Simulation summary

| Formula | System | Theory | Remark | Quadrupole coupling C_Q of ¹⁷O [MHz] |
|---|---|---|---|---|
| non-crystalline InGaZnO4 | O atom (bonded to 2 In and 1 Ga; 3.35 Å from the defect) at an O vacancy (charge +2; the missing O was bonded to 2 In and 1 Zn; nearest metals In at 1.9 Å, In at 2.3 Å, Zn at 2.4 Å, Ga at 3.4 Å and Ga at 3.5 Å) | HSE06 on r²SCAN geometries | such values missed their lab check; a learned potential made the glass; includes a lasting rearrangement of the glass | 4.42 |